HSE06 ΔSCF on r2SCAN geometries run on amorphous phase of InGaZnO4 (3 K/ps quench), O atom (neighbours Ga at 1.84 Å (which has 4 O), Zn at 1.99 Å (4 O), Zn at 2.05 Å (4 O), Zn at 2.10 Å (4 O)), pristine structure from quench run 3 (remark: not checked against measurements; a learned potential made the glass) finished: O 1s binding energy relative to the average for oxygen in the defect-free film = 0.34 eV